formula & symmetry & system & theory & remark & result \\
\hline
Cd2SnSiP4 & I-42m & lattice fixed to that of Cd2SnSiAs4 & hybrid DFT (HSE06) & - & computed energy band gap 0.4 eV \\
Cs2AgGaCl6 & Fm-3m & - & DFT (r2SCAN) & - & mass density 4.028 g/cm³; mean NN distance 2.678 Å; a-axis lattice constant 10.27 Å; avg. NN distance at the Ag site (6 neighbors) 2.737 Å \\
BaScGa & P4/nmm & - & hybrid DFT (HSE06) & - & elastic modulus C33 51.66 GPa; elastic modulus C44 14.98 GPa; polycrystalline Poisson's ratio ν (Hill average) 0.244; polycrystalline longitudinal elastic wave velocity vl 3.745 km s⁻¹; polycrystalline transverse sound velocity 2.178 km s⁻¹; Debye temperature (elastic) 228.4 K \\
V2Te & P4/nmm & lattice fixed to that of Ta2Te & rVV10 & doubtful: a control may not isolate what it is meant to, or may not be quite as described; without LO-TO splitting & top zone-centre optical mode 260 cm^-1 \\
Pd3In & Pm-3m & - & MACE-MPA-0 (machine-learned potential) & - & lowest Γ-point phonon frequency excluding acoustic modes (imaginary reported as negative) 101.1 cm^-1 \\
HfSn2 & Cmcm & -1.5% (001) biaxial strain & DFT (r2SCAN) & - & density of states within about 0.2 eV of the Fermi energy 0.331 states/eV per atom; strain energy Es 4.172 meV atom⁻¹; half-trace of the in-plane stress tensor (compression negative) -1.895 GPa \\
BaCuP & I41md & - & DFT (PBEsol) & - & elastic modulus C33 134.4 GPa; elastic modulus C44 34.74 GPa; polycrystalline Poisson's ratio ν (Hill average) 0.259; polycrystalline longitudinal elastic wave velocity vl 4.470 km s⁻¹; polycrystalline transverse sound velocity 2.551 km s⁻¹; Debye temperature (elastic) 300.5 K \\
TiSn3Te4S4 & P2/m & - & hybrid DFT (HSE06) & - & computed energy band gap 0.0 eV \\